Computed values

compound & symmetry & theory & density of states within about 0.4 eV of the Fermi level [states/eV per atom] \\
\hline
Nb$_{3}$CrAl$_{2}$C$_{2}$ & P3m1, #156 & r2SCAN+SOC & 0.444 \\
Sc$_{4}$AsTe$_{2}$Se$_{2}$ & C2/m, #12 & WC & 0.380 \\